Calculated properties

Task: estimate the RPBE//rev-vdW-DF2 result for CC(CF3)O(ads) → CF3CO(ads) + C(ads) on Rh(111) (remark: not checked against measurements).
Answer: ΔE_rxn (species adsorbed separately) 0.02 eV

Q: What does r2SCAN+rVV10//rev-vdW-DF2 give for the reaction cyclo[CH2CHCHCHCHCH]* → C6H6* + H* on Al-terminated RuAl(100) (remark: not checked against measurements)?
A: The ΔE_rxn (species adsorbed separately) is -0.02 eV.